niobium pentabromide (space group P-1, #2) / HSE06+D3 / theoretical minimum vertical gap between the valence and conduction bands: 2.54 eV / density ρ: 4.57 g/cm3 / energy above the convex hull of competing phases: -98 meV per atom; vs experimental value: NbBr5 (orthorhombic, Pbam): density 4.44 g/cm³ (calculated from X-ray cell)
K3Nb3O6(BO3)2 (space group P31m, #157) / DFT-PBE / theoretical minimum vertical gap between the valence and conduction bands: 2.63 eV
CsMnO2 (space group Pnma, #62) / DFT-HSE06 / theoretical minimum vertical gap between the valence and conduction bands: 0.49 eV / density ρ: 4.78 g/cm3 / energy above the convex hull of competing phases: 171 meV per atom
AgInGeS4 (space group I-4, #82) / r²SCANh / theoretical minimum vertical gap between the valence and conduction bands: 2.65 eV / density ρ: 4.28 g/cm3 / energy above the convex hull of competing phases: 1 meV per atom